Task: estimate the r²SCAN result for BaMgSi [Pnma] (for T = 300 K).
Answer: lattice thermal conductivity κ<sub>L</sub> of an individual 100 nm crystallite along the a axis 1.6 W m-1 K-1, b-axis κ<sub>ph</sub> within one 100 nm crystallite 2.1 W m-1 K-1 and grain-interior phonon thermal conductivity parallel to c at 100 nm grain size 1.3 W m-1 K-1

Q: What does r²SCAN give for SrPd4O8 [R-3m] (at 300 K)?
A: The lattice thermal conductivity κ<sub>L</sub> of an individual 100 nm crystallite along the a axis is 8.5 W m-1 K-1, the b-axis κ<sub>ph</sub> within one 100 nm crystallite is 8.5 W m-1 K-1 and the grain-interior phonon thermal conductivity parallel to c at 100 nm grain size is 2.3 W m-1 K-1.

Task: estimate the r²SCAN result for monazite-type LaAsO<sub>4</sub> [P2<sub>1</sub>/c] (for T = 300 K).
Answer: lattice thermal conductivity κ<sub>L</sub> of an individual 100 nm crystallite along the a axis 2.6 W m-1 K-1, b-axis κ<sub>ph</sub> within one 100 nm crystallite 2.1 W m-1 K-1 and grain-interior phonon thermal conductivity parallel to c at 100 nm grain size 2.3 W m-1 K-1

Q: What does r2SCAN+rVV10 give for Zn<sub>2</sub>In<sub>2</sub>S<sub>5</sub> [R3m] (for T = 300 K)?
A: The lattice thermal conductivity κ<sub>L</sub> of an individual 100 nm crystallite along the a axis is 3.0 W m-1 K-1, the b-axis κ<sub>ph</sub> within one 100 nm crystallite is 3.0 W m-1 K-1 and the grain-interior phonon thermal conductivity parallel to c at 100 nm grain size is 0.81 W m-1 K-1.

Q: What does r²SCAN give for NaMgCl<sub>3</sub> [R-3] (for T = 300 K)?
A: The lattice thermal conductivity κ<sub>L</sub> of an individual 100 nm crystallite along the a axis is 1.6 W m-1 K-1, the b-axis κ<sub>ph</sub> within one 100 nm crystallite is 1.6 W m-1 K-1 and the grain-interior phonon thermal conductivity parallel to c at 100 nm grain size is 1.1 W m-1 K-1.

Q: What does r²SCAN give for La3WO6Cl3 [P63/m] (at 600 K)?
A: The lattice thermal conductivity κ<sub>L</sub> of an individual 100 nm crystallite along the a axis is 1.1 W m-1 K-1, the b-axis κ<sub>ph</sub> within one 100 nm crystallite is 1.1 W m-1 K-1 and the grain-interior phonon thermal conductivity parallel to c at 100 nm grain size is 2.5 W m-1 K-1.

Task: estimate the r2SCAN+rVV10 result for BiCdSe<sub>2</sub>Br [Pnma] (for T = 300 K).
Answer: lattice thermal conductivity κ<sub>L</sub> of an individual 100 nm crystallite along the a axis 0.54 W m-1 K-1, b-axis κ<sub>ph</sub> within one 100 nm crystallite 0.95 W m-1 K-1 and grain-interior phonon thermal conductivity parallel to c at 100 nm grain size 0.52 W m-1 K-1

Task: estimate the r2SCAN+rVV10 result for FeTa<sub>2</sub>S<sub>6</sub> [Cm] (for T = 300 K).
Answer: lattice thermal conductivity κ<sub>L</sub> of an individual 100 nm crystallite along the a axis 13 W m-1 K-1, b-axis κ<sub>ph</sub> within one 100 nm crystallite 12 W m-1 K-1 and grain-interior phonon thermal conductivity parallel to c at 100 nm grain size 2.0 W m-1 K-1

Task: estimate the r2SCAN+rVV10 result for Sr<sub>2</sub>CaBi<sub>2</sub> [P-3m1] (for T = 600 K).
Answer: lattice thermal conductivity κ<sub>L</sub> of an individual 100 nm crystallite along the a axis 0.58 W m-1 K-1, b-axis κ<sub>ph</sub> within one 100 nm crystallite 0.58 W m-1 K-1 and grain-interior phonon thermal conductivity parallel to c at 100 nm grain size 0.61 W m-1 K-1

Task: estimate the r2SCAN+rVV10 result for PtGeSeS<sub>2</sub> [C2/m] (for T = 600 K).
Answer: lattice thermal conductivity κ<sub>L</sub> of an individual 100 nm crystallite along the a axis 0.65 W m-1 K-1, b-axis κ<sub>ph</sub> within one 100 nm crystallite 14 W m-1 K-1 and grain-interior phonon thermal conductivity parallel to c at 100 nm grain size 0.56 W m-1 K-1

Task: estimate the r2SCAN+rVV10 result for Rb2MnTe2 [Ibam] (at 300 K).
Answer: lattice thermal conductivity κ<sub>L</sub> of an individual 100 nm crystallite along the a axis 0.52 W m-1 K-1, b-axis κ<sub>ph</sub> within one 100 nm crystallite 0.47 W m-1 K-1 and grain-interior phonon thermal conductivity parallel to c at 100 nm grain size 1.0 W m-1 K-1

Task: estimate the r2SCAN+U result for Ag<sub>2</sub>FeAlO<sub>4</sub> [P-3m1] (for T = 600 K).
Answer: lattice thermal conductivity κ<sub>L</sub> of an individual 100 nm crystallite along the a axis 9.0 W m-1 K-1, b-axis κ<sub>ph</sub> within one 100 nm crystallite 9.0 W m-1 K-1 and grain-interior phonon thermal conductivity parallel to c at 100 nm grain size 7.1 W m-1 K-1

Task: estimate the r²SCAN result for Ca<sub>2</sub>CrN<sub>3</sub> [P-1] (for T = 600 K).
Answer: lattice thermal conductivity κ<sub>L</sub> of an individual 100 nm crystallite along the a axis 1.9 W m-1 K-1, b-axis κ<sub>ph</sub> within one 100 nm crystallite 2.8 W m-1 K-1 and grain-interior phonon thermal conductivity parallel to c at 100 nm grain size 3.0 W m-1 K-1

Task: estimate the r²SCAN result for double perovskite Sr<sub>2</sub>NdSbO<sub>6</sub> (for T = 600 K).
Answer: lattice thermal conductivity κ<sub>L</sub> of an individual 100 nm crystallite along the a axis 1.4 W m-1 K-1, b-axis κ<sub>ph</sub> within one 100 nm crystallite 1.4 W m-1 K-1 and grain-interior phonon thermal conductivity parallel to c at 100 nm grain size 1.4 W m-1 K-1

Task: estimate the r2SCAN+rVV10 result for ordered W<sub>0.25</sub>Mo<sub>0.75</sub>Te<sub>0.5</sub>Se<sub>1.5</sub> [P3m1] (for T = 300 K).
Answer: lattice thermal conductivity κ<sub>L</sub> of an individual 100 nm crystallite along the a axis 18 W m-1 K-1, b-axis κ<sub>ph</sub> within one 100 nm crystallite 18 W m-1 K-1 and grain-interior phonon thermal conductivity parallel to c at 100 nm grain size 0.35 W m-1 K-1

Q: What does r2SCAN+U give for Mg2Mn(PO4)2 [P21/c] (at 600 K)?
A: The lattice thermal conductivity κ<sub>L</sub> of an individual 100 nm crystallite along the a axis is 2.7 W m-1 K-1, the b-axis κ<sub>ph</sub> within one 100 nm crystallite is 2.2 W m-1 K-1 and the grain-interior phonon thermal conductivity parallel to c at 100 nm grain size is 2.6 W m-1 K-1.

Q: What does r²SCAN give for CuGeAsS [R3m] (for T = 600 K)?
A: The lattice thermal conductivity κ<sub>L</sub> of an individual 100 nm crystallite along the a axis is 4.0 W m-1 K-1, the b-axis κ<sub>ph</sub> within one 100 nm crystallite is 4.0 W m-1 K-1 and the grain-interior phonon thermal conductivity parallel to c at 100 nm grain size is 2.8 W m-1 K-1.

Q: What does r2SCAN+rVV10 give for AuF [Pnma] (for T = 300 K)?
A: The lattice thermal conductivity κ<sub>L</sub> of an individual 100 nm crystallite along the a axis is 2.0 W m-1 K-1, the b-axis κ<sub>ph</sub> within one 100 nm crystallite is 18 W m-1 K-1 and the grain-interior phonon thermal conductivity parallel to c at 100 nm grain size is 1.9 W m-1 K-1.

Task: estimate the r2SCAN+rVV10 result for CuSO<sub>4</sub> [P2<sub>1</sub>/m] (for T = 300 K).
Answer: lattice thermal conductivity κ<sub>L</sub> of an individual 100 nm crystallite along the a axis 1.8 W m-1 K-1, b-axis κ<sub>ph</sub> within one 100 nm crystallite 1.7 W m-1 K-1 and grain-interior phonon thermal conductivity parallel to c at 100 nm grain size 0.72 W m-1 K-1

Task: estimate the r²SCAN result for Hf<sub>5</sub>Ge<sub>3</sub> [P6<sub>3</sub>/mcm] (for T = 600 K) (remark: metallic, and in good metals electrons carry most of the heat; by r2SCAN, their part is 20 W/(m K) at 300 K; the lattice part leaves out scattering by electrons, so may be too high).
Answer: lattice thermal conductivity κ<sub>L</sub> of an individual 100 nm crystallite along the a axis 2.3 W m-1 K-1, b-axis κ<sub>ph</sub> within one 100 nm crystallite 2.3 W m-1 K-1 and grain-interior phonon thermal conductivity parallel to c at 100 nm grain size 4.2 W m-1 K-1

Task: estimate the r²SCAN result for SrHfN<sub>2</sub> [P4/nmm] (for T = 600 K).
Answer: lattice thermal conductivity κ<sub>L</sub> of an individual 100 nm crystallite along the a axis 3.0 W m-1 K-1, b-axis κ<sub>ph</sub> within one 100 nm crystallite 3.0 W m-1 K-1 and grain-interior phonon thermal conductivity parallel to c at 100 nm grain size 2.3 W m-1 K-1

Q: What does r²SCAN give for BaSrMgSi2O7 [P21] (at 300 K)?
A: The lattice thermal conductivity κ<sub>L</sub> of an individual 100 nm crystallite along the a axis is 1.4 W m-1 K-1, the b-axis κ<sub>ph</sub> within one 100 nm crystallite is 2.2 W m-1 K-1 and the grain-interior phonon thermal conductivity parallel to c at 100 nm grain size is 2.2 W m-1 K-1.

Q: What does r²SCAN give for RbLu(SO<sub>4</sub>)<sub>2</sub> [P2/c] (for T = 300 K)?
A: The lattice thermal conductivity κ<sub>L</sub> of an individual 100 nm crystallite along the a axis is 0.75 W m-1 K-1, the b-axis κ<sub>ph</sub> within one 100 nm crystallite is 1.4 W m-1 K-1 and the grain-interior phonon thermal conductivity parallel to c at 100 nm grain size is 1.3 W m-1 K-1.

Task: estimate the r²SCAN result for Gd<sub>7</sub>O<sub>12</sub> [R-3] (for T = 600 K) (remark: metallic, and in good metals electrons carry most of the heat; the lattice part leaves out scattering by electrons, so may be too high).
Answer: lattice thermal conductivity κ<sub>L</sub> of an individual 100 nm crystallite along the a axis 1.6 W m-1 K-1, b-axis κ<sub>ph</sub> within one 100 nm crystallite 1.6 W m-1 K-1 and grain-interior phonon thermal conductivity parallel to c at 100 nm grain size 1.7 W m-1 K-1

Q: What does r²SCAN give for LaCu2O4 [C2/c] (at 600 K)?
A: The lattice thermal conductivity κ<sub>L</sub> of an individual 100 nm crystallite along the a axis is 4.0 W m-1 K-1, the b-axis κ<sub>ph</sub> within one 100 nm crystallite is 4.7 W m-1 K-1 and the grain-interior phonon thermal conductivity parallel to c at 100 nm grain size is 4.0 W m-1 K-1.

Task: estimate the r²SCAN result for Ca<sub>3</sub>(BO<sub>3</sub>)P [P6<sub>3</sub>/mmc] (for T = 300 K).
Answer: lattice thermal conductivity κ<sub>L</sub> of an individual 100 nm crystallite along the a axis 2.7 W m-1 K-1, b-axis κ<sub>ph</sub> within one 100 nm crystallite 2.7 W m-1 K-1 and grain-interior phonon thermal conductivity parallel to c at 100 nm grain size 2.6 W m-1 K-1

Q: What does r²SCAN give for SmAsO4 [I41/a] (at 300 K)?
A: The lattice thermal conductivity κ<sub>L</sub> of an individual 100 nm crystallite along the a axis is 6.2 W m-1 K-1, the b-axis κ<sub>ph</sub> within one 100 nm crystallite is 6.2 W m-1 K-1 and the grain-interior phonon thermal conductivity parallel to c at 100 nm grain size is 4.6 W m-1 K-1.

Q: What does r2SCAN+rVV10 give for Gd<sub>2</sub>GeI<sub>2</sub> [P-3m1] (for T = 600 K)?
A: The lattice thermal conductivity κ<sub>L</sub> of an individual 100 nm crystallite along the a axis is 2.6 W m-1 K-1, the b-axis κ<sub>ph</sub> within one 100 nm crystallite is 2.6 W m-1 K-1 and the grain-interior phonon thermal conductivity parallel to c at 100 nm grain size is 0.29 W m-1 K-1.

Q: What does r2SCAN+rVV10 give for NaSmTe<sub>2</sub> [R-3m] (for T = 300 K)?
A: The lattice thermal conductivity κ<sub>L</sub> of an individual 100 nm crystallite along the a axis is 2.2 W m-1 K-1, the b-axis κ<sub>ph</sub> within one 100 nm crystallite is 2.2 W m-1 K-1 and the grain-interior phonon thermal conductivity parallel to c at 100 nm grain size is 0.95 W m-1 K-1.

Task: estimate the r²SCAN result for Ca2Ge3O8 [C2/m] (at 600 K).
Answer: lattice thermal conductivity κ<sub>L</sub> of an individual 100 nm crystallite along the a axis 2.6 W m-1 K-1, b-axis κ<sub>ph</sub> within one 100 nm crystallite 3.0 W m-1 K-1 and grain-interior phonon thermal conductivity parallel to c at 100 nm grain size 3.9 W m-1 K-1

Q: What does r2SCAN+U give for Ga<sub>2</sub>CrSbO<sub>8</sub> [Cmmm] (for T = 600 K)?
A: The lattice thermal conductivity κ<sub>L</sub> of an individual 100 nm crystallite along the a axis is 5.5 W m-1 K-1, the b-axis κ<sub>ph</sub> within one 100 nm crystallite is 3.5 W m-1 K-1 and the grain-interior phonon thermal conductivity parallel to c at 100 nm grain size is 5.8 W m-1 K-1.

Q: What does r²SCAN give for LiSiBO<sub>4</sub> [I-4] (for T = 600 K)?
A: The lattice thermal conductivity κ<sub>L</sub> of an individual 100 nm crystallite along the a axis is 9.4 W m-1 K-1, the b-axis κ<sub>ph</sub> within one 100 nm crystallite is 9.4 W m-1 K-1 and the grain-interior phonon thermal conductivity parallel to c at 100 nm grain size is 8.7 W m-1 K-1.